{"formula": "tetragonal ZnMn2Te4", "sg": "I4_1/amd", "case": "Ga dopant on a Zn site (GaZn), sublattice concentration 1/4", "xc": "HISS", "net spin moment of the cell [μB]": 33, "largest spin moment on one atom [μB]": 4.527}
{"formula": "monoclinic Zr3S2Se3Te", "sg": "Cm", "case": "2D slab, 2-layer slab", "xc": "rVV10", "density of states within about 0.2 eV of the Fermi level [states/eV per atom]": 0.144}
{"formula": "orthorhombic In5GaP5As", "sg": "Pmm2", "case": "neutral In vacancy defect (VIn) (site 3 of 5), 24-atom supercell, referenced to the pure elements", "xc": "PET-OMat-S (machine-learned potential)", "formation energy [eV]": 3.93}
{"formula": "Mg2SeIBr", "sg": "C2/m", "xc": "DFT (LDA)", "remark": "doubtful", "electron effective mass [electron masses]": 0.38}
{"formula": "monoclinic CsRbIn2Br4", "sg": "C2", "xc": "DFT-PBEsol", "hole mass (harmonic mean over directions) [m_e]": 0.603, "highest zone-centre vibration of the computed cell [cm⁻¹]": 101.9, "energy of mixing from CsInBr2 and RbInBr2 in the C2/c structure [meV/atom]": 4.281}
{"formula": "monoclinic Sb2SSeTe", "sg": "C2/m", "case": "2D slab, 1 layer thick", "xc": "HSE06+D3(BJ)", "calculated band gap [eV]": 0.87}
{"formula": "monoclinic KNaPuCl6", "sg": "Cm", "xc": "DFT-PBEsol", "largest spin moment on one atom [μB]": 4.280}
{"formula": "Mg4Pt2PdAg", "sg": "R-3m", "case": "(11-20) surface, 4.5 Å film", "xc": "DFT-PBEsol", "surface energy [J/m²]": 1.18}
{"formula": "orthorhombic Ca2AgCu4As3", "sg": "C222", "case": "Se dopant on an As site (SeAs) (4-fold site), sublattice concentration 1/9", "xc": "DFT-r2SCAN", "density of states within about 0.4 eV of the Fermi level [states/eV per atom]": 0.277}
{"formula": "tetragonal YZn2Ga2", "sg": "I4/mmm", "xc": "HSEsol", "remark": "doubtful: differences from other cells or methods may come from unequal k-meshes, smearings or other settings", "density of states within about 0.4 eV of the Fermi level [states/eV per atom]": 0.196}
{"formula": "tetragonal ScZrSi", "sg": "P4/nmm", "case": "neutral Sc on the Zr site (ScZr), 24-atom supercell, referenced to the pure elements", "xc": "vdW-DF-cx", "remark": "doubtful: it includes the strain energy of another functional's geometry", "formation energy [eV]": 0.06}
{"formula": "Pd5SnSe2", "case": "2D slab", "xc": "MS-PBEl", "work function [eV]": 4.74}
{"formula": "tetragonal Hf2PdCu2", "sg": "P4/mbm", "case": "(100) slab, 6.8 Å thick", "xc": "DFT-PBEsol", "work function [eV]": 3.86}
{"formula": "tetragonal Ge4Si", "sg": "I4_1/amd", "case": "(001) slab, d_slab = 14.0 Å, hydrogen termination", "xc": "DFT-r2SCAN", "surface energy relative to the bulk and H2 molecules [J/m²]": 0.644}
{"formula": "Mo3S2Se4", "case": "neutral Mo vacancy defect (VMo) (next to 1 S and 5 Se) in a sheet, 27-atom simulation cell", "xc": "DFT-HSE06", "remark": "doubtful", "ionization energy [eV]": 5.43}
{"formula": "tetragonal Cs2SeF2Cl4", "sg": "I4/mmm", "case": "Bi dopant on a Se site (BiSe), sublattice concentration 1/4", "xc": "AM05", "net spin moment of the cell [μB]": 0.979, "largest spin moment on one atom [μB]": 0.144}
{"formula": "monoclinic CuCoS2", "sg": "P2_1/m", "xc": "TASK", "hole mass (harmonic mean over directions) [m_e]": 1.205}
{"formula": "orthorhombic VPd11", "sg": "Cmmm", "case": "(010) slab, 17.4 Å thick", "xc": "DFT-PBEsol", "surface energy [J/m²]": 1.86}
{"formula": "orthorhombic Ti3VC3", "sg": "Cmcm", "case": "Hf dopant on a Ti site (Hf_Ti) (site 2 of 2), sublattice concentration 1/12", "xc": "DFT-r2SCAN", "lattice constant a [Å]": 8.266, "lattice constant b [Å]": 8.740, "lattice constant c [Å]": 4.392, "mean distance from the doped site to its 5 nearest neighbours [Å]": 2.240, "change in volume per atom [%]": 1.740}
{"formula": "tetragonal Sc4ZrCu", "sg": "P4/mmm", "xc": "DFT-HSE06", "density of states within about 0.4 eV of the Fermi level [states/eV per atom]": 0.843}
{"formula": "orthorhombic Ti2AgAl3", "sg": "Cmmm", "xc": "PET-OMat-S (machine-learned potential)", "shear modulus (Hill average) [GPa]": 57.90, "Young's modulus (Hill average) [GPa]": 146.4, "Poisson's ratio (Hill average)": 0.265, "longitudinal speed of sound in a polycrystal [km/s]": 6.120, "transverse speed of sound in a polycrystal [km/s]": 3.463, "elastic Debye temperature [K]": 452.1}
{"formula": "hexagonal SrAl2As2", "sg": "P6_3/mmc", "xc": "MACE-MPA-0 (machine-learned potential)", "volume [Å³ per atom]": 24.9}
{"formula": "Hf4CN3", "sg": "C2/m", "case": "neutral N vacancy (site 4 of 4), 48-atom cell", "xc": "HISS", "density of states within about 0.4 eV of the Fermi level [states/eV per atom]": 0.208}
{"formula": "VNi14Si", "sg": "P4/mmm", "case": "neutral Ni vacancy (site 4 of 5), 32-atom cell", "xc": "DFT-r2SCAN", "remark": "doubtful", "density of states within about 0.4 eV of the Fermi level [states/eV per atom]": 0.957, "spin polarisation near the Fermi level [%]": -55.41, "net spin moment of the cell [μB]": 11.21, "largest spin moment on one atom [μB]": 0.872}